When In_Pd (next to 3 Ga and 6 La) in LaPdGa [P-62m] (11.1% In substitution) is calculated with r2SCAN, the lattice parameter a is 7.328 Å, the c-axis length is 4.287 Å, the average distance from the dopant site to its 9 nearest neighbors is 3.117 Å and the ΔV_atom/V_atom is 2.086 %.
We ran r2SCAN on BaLaCo2O5 [P4/mmm] and found that its lattice parameter a is 3.965 Å, its c-axis length is 7.538 Å, its mass per unit volume is 6.643 g/cc, its mean nearest-neighbour (NN) spacing is 2.107 Å and its avg. distance from Ba to its 12 NNs is 2.917 Å.
When ScIrCoIn [F-43m] is calculated with r2SCAN, the lattice parameter a is 6.312 Å, the mass per unit volume is 10.85 g/cc, the mean nearest-neighbour (NN) spacing is 2.733 Å and the shortest interatomic distance is 2.733 Å.
When B_Fe (site 1 of 2) in Fe3O4 [Amm2] (substituted fraction x = 1/18) is calculated with r2SCAN, the lattice parameter a is 10.00 Å, the b is 2.786 Å, the c-axis length is 9.866 Å, the average distance from the dopant site to its 6 nearest neighbors is 2.190 Å and the ΔV_atom/V_atom is 2.188 %.